{"compound": "aqueous Ge–Ge hydrolysis of the germanium model cluster Ge(GeH3)(OH)2–GeH3", "system": "neat H₂O, associative path, 4 added explicit H₂O", "method": "ωB97M-V/SMD//B3LYP-D4", "remark": "this method missed its lab check", "Eel(reactant complex) − Eel(separated reactants) [kJ/mol]": -50.0, "electronic energy change from the isolated reactants to the first TS (germanium–oxygen bond formation and 2 hydrogen transfers) [kJ/mol]": 36.4, "electronic energy of intermediate 1 (adduct) referenced to the infinitely separated reactants [kJ/mol]": 31.1, "electronic energy of the second transition state (Ge–Ge bond breaking) with respect to the isolated reactants [kJ/mol]": 78.1, "electronic energy of the second intermediate (bond cleaved, new group on the central atom) relative to the separated reactants [kJ/mol]": 68.7, "electronic energy of the third saddle point (H transfer) relative to the separated-reactant limit [kJ/mol]": 76.3}
{"compound": "aqueous-phase Si–O bond-breaking reaction between H3PO4 and Si(OH)3-OH", "system": "plus 6 explicit H2O, etchant conc. 1 M, proceeding associatively", "method": "ωB97M-V/SMD//B3LYP-D4", "remark": "this method missed its lab check", "Eel(reactant complex) − Eel(separated reactants) [kJ/mol]": -47.9, "relative electronic energy of TS1 (Si–O bond forming, separated reactants = 0) [kJ/mol]": -8.2, "electronic energy of intermediate 1 (adduct) referenced to the infinitely separated reactants [kJ/mol]": -22.3, "electronic energy change from the isolated reactants to transition state 2 (hydrogen transfer) [kJ/mol]": -4.3, "ΔE_elec of INT2 (adduct) vs. separated reactants [kJ/mol]": -23.4, "E_elec(TS3, Si–O cleavage) − ΣE_elec(isolated reactants) [kJ/mol]": -16.9}
{"compound": "HF-induced Si–N scission of Si(OSiH3)2(OH)-NHSiH3 (SiON cluster model) in water", "system": "plus 3 explicit H2O, etchant conc. 1 M, proceeding associatively", "method": "ωB97M-V/SMD//B3LYP-D4", "remark": "this method missed its lab check", "Eel(reactant complex) − Eel(separated reactants) [kJ/mol]": -33.2}
{"compound": "aqueous-phase scission of the indium–oxygen bond in InCl2(H2O)-OIn(OH)2(H2O) (a molecular model for In2O3) by H2O2 (whose oxygen–oxygen bond stays intact)", "system": "3 extra explicit H2O, [etchant] = 1 M, incoming ligand coordinates to the metal first", "method": "ωB97M-V/SMD//B3LYP-D4", "remark": "this method missed its lab check; includes the metal's uptake of water; the metal may hold too few waters; forms with a further bridge, which can be much lower, were left out", "Eel(reactant complex) − Eel(separated reactants) [kJ/mol]": -125.0, "relative electronic energy of TS1 (In–O bond forming, separated reactants = 0) [kJ/mol]": -109.2, "relative electronic energy of IM1 with the bond uncleaved and a new non-water group on the metal center (separated reactants as zero) [kJ/mol]": -113.8, "electronic energy change from the isolated reactants to transition state 2 (hydrogen transfer) [kJ/mol]": -111.4, "electronic energy of IM2 (uncleaved, with a new non-water group attached to the metal) relative to the sum of the isolated reactant energies [kJ/mol]": -121.1, "E_elec(TS3, In–O cleavage) − ΣE_elec(isolated reactants) [kJ/mol]": -79.6}
{"compound": "the aqueous cleavage of the Si-C bond of Si(OH)2F-CH2SiH3 (a cluster model of SiC or SiCO) by HF with H3O⁺", "system": "3 further explicit waters, etchant at 1 mol/L, its parts already together, associative path", "method": "ωB97M-V/SMD//B3LYP-D4", "remark": "this method missed its lab check", "Eel(reactant complex) − Eel(separated reactants) [kJ/mol]": -37.2, "Eel(TS1) − Eel(separated reactants) for Si–F bond formation with H transfer [kJ/mol]": -11.4, "ΔEel(separated reactants → intermediate adduct) [kJ/mol]": -40.0, "ΔE(TS2, Si–C cleavage + H transfer) vs. separated reactants [kJ/mol]": 76.5, "electronic energy of the post-reactive complex measured from the reactants at infinite separation [kJ/mol]": -137.6}
{"compound": "acid hydrolysis by H3O⁺ of the Si–H bond of the silicon model cluster Si(SiH3)2(OH)–H in water", "system": "microsolvated by 3 additional H2O, c(etchant) = 1 mol/L, direct path without an adduct", "method": "ωB97M-V/SMD//B3LYP-D4", "remark": "this method missed its lab check; probably too high, as the hydronium must stay beside the bond", "Eel(reactant complex) − Eel(separated reactants) [kJ/mol]": -33.0, "relative electronic energy of the TS (Si-O formation, Si-H cleavage, 2 H transfers) vs. separated reactants [kJ/mol]": 64.3, "electronic energy of the post-reactive complex measured from the reactants at infinite separation [kJ/mol]": -73.1}
{"compound": "aluminum silicate model compound Si(OH)3-OAl(OH)2(H2O) undergoing Si–O cleavage by H3PO4 in aqueous medium", "system": "plus 3 explicit H2O, etchant conc. 1 M, proceeding associatively", "method": "ωB97M-V/SMD//B3LYP-D4", "remark": "this method missed its lab check; includes the metal's uptake of water; the metal may hold too few waters; forms with a further bridge, which can be much lower, were left out", "Eel(reactant complex) − Eel(separated reactants) [kJ/mol]": -111.3, "Eel(TS1) − Eel(separated reactants) for Si–O bond formation with H transfer [kJ/mol]": -67.1, "ΔEel(separated reactants → intermediate adduct) [kJ/mol]": -80.9, "Eel(TS2, Si–O cleavage) − Eel(separated reactants) [kJ/mol]": -48.9}